First-principles data

Task: estimate the PET-OMAD-S (machine-learned potential) result for Y3Rh2Ag intermetallic (P4/mmm, #123) (+1.5% biaxial strain in the (001) plane, other dimensions held).
Answer: strain energy 5.799 meV per atom and mean in-plane stress σ∥ (positive = tensile) 2.937 GPa

Task: estimate the PBEsol result for ordered In0.4Ga0.6As0.8Sb0.2 (R3m, #160) (-1% biaxial strain in the (0001) plane).
Answer: strain energy 1.999 meV per atom and mean in-plane stress σ∥ (positive = tensile) -1.249 GPa

Q: What does PET-OMat-S (machine-learned potential) give for the vanadium cobalt silicide VCoSi (F-43m, #216) (+0.8% biaxial strain in the (001) plane)?
A: The strain energy is 1.724 meV per atom and the mean in-plane stress σ∥ (positive = tensile) is 2.619 GPa.

Task: estimate the PBEsol+D3(BJ) result for rock-salt CaTe (Fm-3m, #225) (-3.6% biaxial strain in the (001) plane, other dimensions held).
Answer: strain energy 34.80 meV per atom and mean in-plane stress σ∥ (positive = tensile) -5.587 GPa

Q: What does PBEsol give for Sr3CaSe8 (P2) (+2.4% uniaxial strain along [001])?
A: The strain energy is 1.172 meV per atom and the σ_uniaxial (tensile > 0) is 0.576 GPa.

Q: What does mBEEF give for ordered MgS0.8Te0.2 (I-4m2, #119) (+0.75% biaxial strain in the (001) plane)?
A: The strain energy is 0.467 meV per atom and the mean in-plane stress σ∥ (positive = tensile) is 0.414 GPa.

Q: What does vdW-DF-C09 give for ordered Mg0.5Zn0.5Te (Pmc21, #26) (+2.4% biaxial strain in the (100) plane)?
A: The strain energy is 7.905 meV per atom and the mean in-plane stress σ∥ (positive = tensile) is 1.661 GPa.

Q: What does r2SCAN give for the indium gallium zinc oxide InGaZnO4 (R3m, #160) (-3% uniaxial strain along [11-20])?
A: The strain energy is 5.805 meV per atom and the σ_uniaxial (tensile > 0) is -5.383 GPa.